r2SCAN-D4/SMD//B3LYP-D4 run on the aqueous cleavage of the Si-N bond of Si(OH)3-N(SiH3)2 (a cluster model of silicon nitride) by HF2⁻, 3 further explicit waters, etchant at 1 mol/L, associative path (remark: this method missed its lab check) finished: reactant-complex free energy at 25 °C, referenced to the free reactants = -0.2 kJ/mol, Gibbs free energy of the first transition state (Si-F bond formation) relative to the separated reactants at 25 °C = 43.2 kJ/mol, free energy of intermediate 1 (adduct) at 25 °C with respect to the separated reactants = 22.8 kJ/mol, relative Gibbs energy of TS2 (hydrogen transfer, 25 °C, separated reactants as zero) = 49.4 kJ/mol, relative Gibbs energy of the adduct INT2 (25 °C, separated reactants as zero) = 17.6 kJ/mol, Gibbs energy ΔG of the Si–N bond-breaking transition state TS3 at 25 °C referenced to infinitely separated reactants = 18.3 kJ/mol
ωB97M-V//ωB97X-D3(BJ) run on the gas-phase dissociative ionization e⁻ + MoSF2 → MoSF + F⁺ + 2 e⁻ (remark: not checked against measurements) finished: minimum energy thermochemically required for the reaction at 0 K = 22.75 eV